{"formula": "CrPt9Ga2 intermetallic", "sg": "P4/mmm", "xc": "r2SCAN", "ΔHf [eV per atom]": -0.41}
{"formula": "Y3Cu2In9", "sg": "Immm", "xc": "r2SCAN", "ΔHf [eV per atom]": -0.35}
{"formula": "CaLa2Ir intermetallic", "sg": "R-3m", "xc": "r2SCAN", "ΔHf [eV per atom]": -0.48}
{"formula": "ZrGaAl2 intermetallic", "sg": "I4/mmm", "xc": "r2SCAN", "ΔHf [eV per atom]": -0.52}
{"formula": "NbVCl6", "sg": "P-31m", "xc": "r2SCAN+U+rVV10", "ΔHf [eV per atom]": -1.52}
{"formula": "C13H11N3OS", "sg": "P-1", "xc": "r2SCAN+rVV10", "ΔHf [eV per atom]": -0.03}
{"formula": "Cu3InS4 (copper indium sulfide)", "sg": "I-42m", "xc": "r2SCAN", "ΔHf [eV per atom]": -0.47}
{"formula": "Cs2Cd3ScF12 (cesium cadmium scandium fluoride)", "sg": "R-3m", "xc": "r2SCAN", "ΔHf [eV per atom]": -2.85}